Calculated properties

With DFT (PBE), we obtain for LiGdPdGe (No. 216) a largest atomic magnetic moment of 6.98 μB, a magnetic polarization J of 0.00 T and a min(E_non-FM) − EFM of -5 meV per magnetic atom.
With r2SCAN+U, we obtain for lithium iron orthosilicate (No. 11) a largest atomic magnetic moment of 3.40 μB, a magnetic polarization J of 0.00 T and a min(E_non-FM) − EFM of -13 meV per magnetic atom.
With DFT (r2SCAN), we obtain for CsFePO4 (No. 62) a largest atomic magnetic moment of 3.25 μB, a magnetic polarization J of 0.00 T and a min(E_non-FM) − EFM of -6 meV per magnetic atom.
Calculations on NiVO3 (No. 12) with DFT (r2SCAN) yield a largest atomic magnetic moment of 1.60 μB, a magnetic polarization J of 0.00 T and a min(E_non-FM) − EFM of -17 meV per magnetic atom.